Simulation summary

[GGA-PBEsol] InGaAl2O6 (space group Cm), +4.5% biaxial strain in the (100) plane: E_strain = 33.27 meV atom⁻¹, half-trace of the in-plane stress tensor (compression negative) = 10.57 GPa
[PET-OMAD-S (machine-learned potential)] yttrium scandium indium nitride (YSc2InN4) (space group Cm, no. 8), +0.5% uniaxial strain along [100]: E_strain = 0.282 meV atom⁻¹, applied uniaxial stress (σ > 0 for tension) = 1.467 GPa
[GGA-PBEsol] intermetallic Ag7Cd (space group Cmmm, no. 65), +2% biaxial strain in the (010) plane, other dimensions held (remark: doubtful): E_strain = 9.451 meV atom⁻¹
[r²SCAN] Ti3Pt3GeSi2 (space group P-62m, no. 189), +1% biaxial strain in the (0001) plane: E_strain = 2.559 meV atom⁻¹, half-trace of the in-plane stress tensor (compression negative) = 2.816 GPa
[GGA-PBE] MgCdSTe (space group R3m, no. 160), -0.5% biaxial strain in the (11-20) plane: E_strain = 0.406 meV atom⁻¹, half-trace of the in-plane stress tensor (compression negative) = -0.359 GPa
[GFN1-xTB (tight binding)] lead bismuth selenide (Pb7Bi4Se13) (space group C2/m, no. 12), +1% uniaxial strain along [100]: E_strain = 0.378 meV atom⁻¹, applied uniaxial stress (σ > 0 for tension) = 0.476 GPa
[RPBE] cadmium magnesium chloride (CdMgCl4), atomically thin sheet, +1.6% biaxial strain in its plane: E_strain = 2.661 meV atom⁻¹, average in-plane stress (tensile positive) = 0.590 N/m
[PET-OMat-S (machine-learned potential)] alpha-gallium sesquioxide (space group R-3c, no. 167), +1.2% biaxial strain in the (0001) plane: E_strain = 3.716 meV atom⁻¹, half-trace of the in-plane stress tensor (compression negative) = 4.835 GPa
[PBE+D3(BJ)] antimony sulfide bromide (SbSBr) (space group Pnma, no. 62), +1.5% biaxial strain in the (001) plane: E_strain = 1.501 meV atom⁻¹, half-trace of the in-plane stress tensor (compression negative) = 0.638 GPa
[PBE+D3(BJ)] CdSn5O6 (space group Cm), -0.75% uniaxial strain along [100]: E_strain = 0.296 meV atom⁻¹, applied uniaxial stress (σ > 0 for tension) = -0.629 GPa
[r²SCAN] Bi4AsO4I (space group C2/m), +1.5% uniaxial strain along [001], other dimensions held: E_strain = 1.323 meV atom⁻¹, applied uniaxial stress (σ > 0 for tension) = 1.346 GPa
[PET-OMat-S (machine-learned potential)] silver chromium diselenide (AgCrSe2) (space group R3m, no. 160), +1.5% biaxial strain in the (11-20) plane: E_strain = 3.264 meV atom⁻¹, half-trace of the in-plane stress tensor (compression negative) = 1.612 GPa
[PET-OMAD-S+D3(BJ) (machine-learned potential)] WMoS2Se2 (space group Cm, no. 8), +0.75% biaxial strain in the (100) plane: E_strain = 1.695 meV atom⁻¹, half-trace of the in-plane stress tensor (compression negative) = 2.023 GPa
[SevenNet-l3i5 (machine-learned potential)] gadolinium ruthenium nickel silicide (GdRuNiSi2) (space group I-4m2, no. 119), +2.25% uniaxial strain along [001], other dimensions held: E_strain = 4.765 meV atom⁻¹, applied uniaxial stress (σ > 0 for tension) = 4.055 GPa
[PET-OMAD-S (machine-learned potential)] zinc telluride (ZnTe), +1.6% uniaxial strain along [001], other dimensions held: E_strain = 1.579 meV atom⁻¹, applied uniaxial stress (σ > 0 for tension) = 1.099 GPa
[GGA-PBEsol] scandium orthoaluminate perovskite, -3% uniaxial strain along [001]: E_strain = 8.586 meV atom⁻¹, applied uniaxial stress (σ > 0 for tension) = -9.447 GPa
[GGA-PBEsol] gallium aluminum nitride (GaAlN2) (space group P3m1, no. 156), +1.6% biaxial strain in the (0001) plane: E_strain = 7.292 meV atom⁻¹, half-trace of the in-plane stress tensor (compression negative) = 6.663 GPa
[GGA-PBE] hafnium tin oxide (HfSnO4) (space group Cmmm, no. 65), -1% uniaxial strain along [010]: E_strain = 1.640 meV atom⁻¹, applied uniaxial stress (σ > 0 for tension) = -3.881 GPa
[SevenNet-l3i5 (machine-learned potential)] PbTiO3 (space group Amm2), +0.75% biaxial strain in the (001) plane: E_strain = 1.243 meV atom⁻¹, half-trace of the in-plane stress tensor (compression negative) = 2.009 GPa
[r²SCAN] CaH2O2, atomically thin sheet, +3% biaxial strain in its plane: E_strain = 6.996 meV atom⁻¹, average in-plane stress (tensile positive) = 1.813 N/m
[SevenNet-l3i5 (machine-learned potential)] intermetallic FePtNi2 (space group R-3m, no. 166), +1% uniaxial strain along [0001], other dimensions held: E_strain = 1.198 meV atom⁻¹, applied uniaxial stress (σ > 0 for tension) = 2.954 GPa
[PET-OMAD-S (machine-learned potential)] titanium tungsten nitride (TiWN) (space group P3m1, no. 156), -1.5% uniaxial strain along [0001]: E_strain = 2.625 meV atom⁻¹, applied uniaxial stress (σ > 0 for tension) = -4.580 GPa
[MACE-MPA-0 (machine-learned potential)] lanthanum lutetium oxide (LaLuO3) (space group P3m1, no. 156), +0.5% biaxial strain in the (0001) plane: E_strain = 0.486 meV atom⁻¹, half-trace of the in-plane stress tensor (compression negative) = 1.066 GPa
[SevenNet-l3i5 (machine-learned potential)] intermetallic RuCo5Cu (space group P-6m2, no. 187), +1.2% shear strain between [0001] and [1-100]: E_strain = 0.351 meV atom⁻¹, shear stress = 0.807 GPa
[EAM (force field)] intermetallic TiTaW2 (space group P-3m1, no. 164), +1% uniaxial strain along [11-20]: E_strain = 1.403 meV atom⁻¹, applied uniaxial stress (σ > 0 for tension) = 2.695 GPa
[PET-OMat-S (machine-learned potential)] hafnium zirconium sulfide (Hf3Zr2S10), atomically thin sheet, +0.5% uniaxial strain along a shortest lattice vector: E_strain = 0.220 meV atom⁻¹, uniaxial stress as force per unit width (positive for tension) = 0.355 N/m
[GGA-PBE] Al2CTe (space group R3m), -3% uniaxial strain along [1-100]: E_strain = 8.607 meV atom⁻¹, applied uniaxial stress (σ > 0 for tension) = -4.346 GPa
[GGA-PBEsol] intermetallic TaNbCo4 (space group P-6m2, no. 187), +2% biaxial strain in the (0001) plane (remark: doubtful): E_strain = 11.30 meV atom⁻¹
[RPBE+D3] Ga4TeSe2S (space group P3m1, no. 156), -3.6% biaxial strain in the (0001) plane: E_strain = 23.67 meV atom⁻¹, half-trace of the in-plane stress tensor (compression negative) = -4.225 GPa
[GGA-PBEsol] cadmium lead oxide (CdPb5O6), atomically thin sheet, +1% uniaxial strain in its plane, at right angles to a shortest lattice vector: E_strain = 0.086 meV atom⁻¹, uniaxial stress as force per unit width (positive for tension) = 0.083 N/m
[GGA-PBEsol] Hg2P3Cl (space group C2/c, no. 15), +0.8% uniaxial strain along [100]: E_strain = 0.191 meV atom⁻¹, applied uniaxial stress (σ > 0 for tension) = 0.369 GPa
[GGA-PBEsol] Zn4S3Te (space group Cm, no. 8), -3% biaxial strain in the (001) plane, other dimensions held: E_strain = 21.06 meV atom⁻¹, half-trace of the in-plane stress tensor (compression negative) = -5.376 GPa